Computed values

NiGe2 [Cmce, orthorhombic], (201) slab, no spin; r²SCAN; work function φ: 4.63 eV
Hf2Si2TeSe [P4mm, tetragonal]; r2SCAN+rVV10; heat of formation: -0.96 eV/atom
Sc2O2Se [Pnma]; r²SCAN; net magnetic moment μ: 0.00 μB per atom
brannerite-type CuV2O6 [C2/m, monoclinic]; r2SCAN+U+rVV10; average volume per atom: 10.6 Å3/atom
Ti3VC4 [Pm-3m, cubic]; r²SCAN; heat of formation: -0.86 eV/atom
Co4Sc3Cr2V3O16 [P21], (001) surface; r²SCAN; VBM depth below vacuum: 3.86 eV
Sc35GeN32 [P4mm, tetragonal]; r²SCAN; bulk modulus B0: 180 GPa
ScMgPt2 [Fm-3m, cubic], (110) slab, slab: large; learned potential, on a structure that it relaxed and DFT didn't; MLIP adsorption energy of C (MLIP-relaxed structure, no DFT relaxation): 2.40 eV; MLIP adsorption energy of O (MLIP-relaxed structure, no DFT relaxation): -0.93 eV; ML-potential ΔE_ads(CO) on the ML-relaxed, not DFT-relaxed, structure: -0.93 eV
HfSiAs [Pnma, orthorhombic], (011) slab; r²SCAN; work function φ: 4.82 eV
NaScTi2Se2S4 [C2/m, monoclinic]; r2SCAN+rVV10; net magnetic moment μ: 0.00 μB per atom
ScInSe2 [P63/mmc, hexagonal]; r2SCAN+rVV10; net magnetic moment μ: 0.00 μB per atom
Hf3SiO8 [I-42m, tetragonal]; r²SCAN; net magnetic moment μ: 0.00 μB per atom
Mn4Ir7Si6 [Im-3m, cubic]; r²SCAN; heat of formation: -0.59 eV/atom
Pd3Pt3GeSb2 [P-62m, hexagonal]; r²SCAN; heat of formation: -0.39 eV/atom
Sm5NiBi2 [I4/mcm, tetragonal], (101) slab; r²SCAN; work function φ: 2.94 eV
InAl3P4 [I-42m]; HSE06; calculated min. direct gap: 2.39 eV
Nd7ThRu8O24 [Pm, monoclinic], neutral vacancy on the O sublattice, O-rich; r²SCAN; formation energy E_f: 4.27 eV
MgZnSiO4 [Pnma, orthorhombic]; r²SCAN; crystal density: 4.14 g/cc; energy above the lowest-energy combination of other phases: 34 meV/atom; atomisation energy per atom: 5.38 eV/atom
Cu2HgSnTe4 [Pna21, orthorhombic]; r2SCAN+rVV10; crystal density: 6.65 g/cc; energy above the lowest-energy combination of other phases: 38 meV/atom; atomisation energy per atom: 2.94 eV/atom [measured: Cu2HgSnTe4 (tetragonal, I-42m): density 6.81 g/cm³ (calculated from lattice parameters, X-ray diffraction)]
ScTi4N6 [Cmcm, orthorhombic], (154) slab; r²SCAN; work function φ: 3.08 eV
Ti7C6 [P-1, triclinic]; r²SCAN; average volume per atom: 11.0 Å3/atom
Mg11Ga18S36 [P1]; HSE06; calculated min. direct gap: 3.80 eV
Sb4TeSe5 [Pmn21, orthorhombic]; r2SCAN+rVV10; average volume per atom: 28.8 Å3/atom
cubic antiperovskite Ca3SbN, (210) slab; r²SCAN; surface energy γ: 1.10 J/m2
ScGaS3 [P31c, trigonal], (10-10) slab; r2SCAN+rVV10; surface energy γ: 0.88 J/m2
NaMo3Se3 [P63/mmc, hexagonal]; r2SCAN+rVV10; shear modulus G: 18 GPa; tensile modulus: 48 GPa
Lu7InCr12O48 [C2, monoclinic]; r²SCAN; net magnetic moment μ: 0.00 μB per atom
ZnV2O6 [Cmce, orthorhombic]; r²SCAN; shear modulus G: 34 GPa; tensile modulus: 83 GPa
LuAcS3 [Pnma, orthorhombic], Br dopant on a S site; a hydrogen-like model (on r2SCAN+rVV10's band mass) (remark: a hydrogen-like estimate); HSE06 bromine donor ionization energy: 0.04 eV; HSE06 trap depth of the deepest defect level, relative to the nearest band edge: 0.04 eV
Tb2Ni2O7 [Fd-3m]; r²SCAN; heat of formation: -2.27 eV/atom
Nb5Ge3B [I4/mcm, tetragonal], (213) slab; r²SCAN; surface energy γ: 1.52 J/m2
NaLiCaI4 [P2/m, monoclinic]; PBEsol, at the ground state's structure; estimated energy of the trivalent cerium 5d state below the bottom of the conduction band: 1.76 eV